{"compound": "Ag1 Al1", "space_group": "Cmmm", "system": "on the lattice of IrAg", "method": "DFT (LDA)", "calculated electronic band gap [eV]": 0.00}
{"compound": "Hf1 Nb1 O6 Pb2", "space_group": "Fm-3m", "method": "DFT (PBEsol)", "ΔEf [eV per atom]": -2.35}